molybdenum disilicide (I4/mmm), Si_i center; PBEsol (remark: the same calculation in r2SCAN missed its lab check on diffusion in compounds; a lower path may exist); activation energy for migration along [001]: 2.64 eV
diffusion of the interstitial B along the Σ9 (221)[1-10] symmetric tilt grain boundary in CsCl-type NiAl; PBEsol (remark: not checked against measurements; some host atoms leave their sites in the lowest form); migration barrier along [1-10]: 0.74 eV; migration barrier along [11-4]: 1.21 eV; lowest activation energy for migration along the boundary minus that in the bulk: 0.59 eV; migration barrier in the easiest direction minus the bulk's, plus the segregation energy: -1.34 eV